{"formula": "zinc metagermanate (ZnGeO3)", "sg": "No. 38", "case": "+1.6% axial strain in the [010] direction", "xc": "DFT (LDA)", "mean high-frequency relative permittivity": 3.401, "static refractive index n(0) averaged over directions": 1.844}
{"formula": "hafnium disulfide (HfS2)", "sg": "No. 61", "measured": "HfS2 (P-3m1): electronic permittivity 6.2 (in the basal plane, infrared reflectivity), refractive index 2.49", "xc": "DFT (PBEsol)", "remark": "doubtful", "mean high-frequency relative permittivity": 12.24, "static refractive index n(0) averaged over directions": 3.499}
{"formula": "Pb4Zn2S3Se3", "sg": "No. 156", "xc": "DFT (PBEsol)", "mean high-frequency relative permittivity": 8.460, "static refractive index n(0) averaged over directions": 2.909}
{"formula": "SrBiAsO6", "sg": "No. 149", "xc": "DFT (r2SCAN)", "mean high-frequency relative permittivity": 3.820, "static refractive index n(0) averaged over directions": 1.954, "optical birefringence (extraordinary minus ordinary)": -0.320}
{"formula": "Cs2PbBrI3", "sg": "Immm", "xc": "DFT (r2SCAN)", "mean high-frequency relative permittivity": 3.741, "static refractive index n(0) averaged over directions": 1.934}
{"formula": "ScPOTeSe2", "sg": "P1", "xc": "DFT (r2SCAN)", "remark": "doubtful", "mean high-frequency relative permittivity": 7.058, "static refractive index n(0) averaged over directions": 2.657}
{"formula": "BaSrV2O7", "sg": "C2", "xc": "DFT (r2SCAN)", "mean high-frequency relative permittivity": 3.283, "static refractive index n(0) averaged over directions": 1.812}
{"formula": "YO2", "sg": "No. 12", "xc": "r2SCAN+D3(BJ)-ATM", "mean high-frequency relative permittivity": 3.880, "static refractive index n(0) averaged over directions": 1.970}
{"formula": "MgCdZn2S4", "sg": "No. 82", "xc": "DFT (r2SCAN)", "mean high-frequency relative permittivity": 4.972, "static refractive index n(0) averaged over directions": 2.230, "optical birefringence (extraordinary minus ordinary)": -0.006}
{"formula": "Mg3MoAs4", "sg": "No. 31", "xc": "DFT (PBEsol)", "remark": "doubtful", "mean high-frequency relative permittivity": 14.45, "static refractive index n(0) averaged over directions": 3.801}
{"formula": "Zn4CdS3Te2", "sg": "No. 1", "xc": "DFT (PBEsol)", "remark": "doubtful", "mean high-frequency relative permittivity": 7.548, "static refractive index n(0) averaged over directions": 2.747}
{"formula": "MgSnO3", "sg": "Cmcm", "xc": "DFT (PBEsol)", "mean high-frequency relative permittivity": 4.257, "static refractive index n(0) averaged over directions": 2.063}
{"formula": "Li2ThSnSe4", "sg": "P2/m", "case": "-3% biaxial strain in the (001) plane, other dimensions held", "xc": "DFT (r2SCAN)", "remark": "doubtful", "mean high-frequency relative permittivity": 8.325, "static refractive index n(0) averaged over directions": 2.885}
{"formula": "Li2AgAuZrS4", "sg": "No. 23", "xc": "DFT (r2SCAN)", "mean high-frequency relative permittivity": 5.305, "static refractive index n(0) averaged over directions": 2.303}
{"formula": "LT-zirconium molybdate", "case": "under biaxial strain of +1.6% in the (001) plane", "xc": "r2SCAN+D3(BJ)-ATM", "mean high-frequency relative permittivity": 3.406, "static refractive index n(0) averaged over directions": 1.845}
{"formula": "CaMgO2", "sg": "Pmmn", "xc": "DFT (LDA)", "mean high-frequency relative permittivity": 3.654, "static refractive index n(0) averaged over directions": 1.911}
{"formula": "Mg8Te7O", "sg": "No. 156", "xc": "DFT (PBEsol)", "remark": "doubtful", "mean high-frequency relative permittivity": 6.408, "average κ_L at 300 K [W/mK]": 2.131, "lattice thermal conductivity κ_⊥ (normal to c) at 300 K [W/mK]": 2.221, "c-axis κ_lat at 300 K [W/mK]": 1.953, "average lattice thermal conductivity of the isotopically pure crystal at 300 K [W/mK]": 2.162, "static refractive index n(0) averaged over directions": 2.531}
{"formula": "cesium calcium bromide (CsCaBr3)", "sg": "No. 127", "xc": "DFT (r2SCAN)", "mean high-frequency relative permittivity": 2.876, "static refractive index n(0) averaged over directions": 1.696, "optical birefringence (extraordinary minus ordinary)": 0.005}
{"formula": "Pb2ZnSe3", "sg": "No. 9", "xc": "DFT (PBEsol)", "remark": "doubtful", "mean high-frequency relative permittivity": 12.09, "static refractive index n(0) averaged over directions": 3.477}
{"formula": "KTlS3", "sg": "No. 36", "case": "+1.12% [001]/[010] shear strain", "xc": "DFT (r2SCAN)", "remark": "doubtful", "mean high-frequency relative permittivity": 5.896, "static refractive index n(0) averaged over directions": 2.428}
{"formula": "CaAlTaO5", "sg": "No. 15", "xc": "r2SCAN+D3(BJ)", "mean high-frequency relative permittivity": 3.664, "static refractive index n(0) averaged over directions": 1.914}
{"formula": "scheelite-type scandium vanadate", "sg": "No. 88", "case": "under biaxial strain of +1% in the (110) plane", "xc": "r2SCAN+D3(BJ)-ATM", "mean high-frequency relative permittivity": 5.511, "static refractive index n(0) averaged over directions": 2.348}
{"formula": "KSr2O6I", "sg": "No. 148", "case": "under biaxial strain of -1.5% in the (11-20) plane", "xc": "r2SCAN+D3(BJ)", "mean high-frequency relative permittivity": 3.101, "static refractive index n(0) averaged over directions": 1.761}
{"formula": "MgCd5S3Se3", "sg": "No. 156", "xc": "DFT (PBEsol)", "remark": "doubtful", "mean high-frequency relative permittivity": 6.502, "static refractive index n(0) averaged over directions": 2.550}